Calculated properties

[r2SCAN+rVV10] otherwise H-covered diamond(001)-2×1, reaction H(g) + F* → HF(g) (abstraction by a radical) at a surface C atom, a neighbouring C bears H, 1.01 nm² cell: d(H–F) at the TS (bond formed) = 1.27 Å, R(C-F) in the transition-state geometry, bond broken = 1.72 Å, lower bound on the magnitude of the imaginary frequency at the transition state = 1190 cm⁻¹
[r2SCAN+rVV10] (0001) surface of α-Al2O3, hydroxylated with 15.3 bridging OH per nm², reaction O-H* + TaF5 → O-TaF4* + HF (first ligand exchange), simulation cell of area 1.37 nm²: TS bond length of the new H-F bond = 1.08 Å, TS bond length of the new Ta-O bond = 2.11 Å, saddle-point distance R(O···H) of the bond broken in the reaction = 1.28 Å, saddle-point distance R(Ta···F) of the bond broken in the reaction = 2.32 Å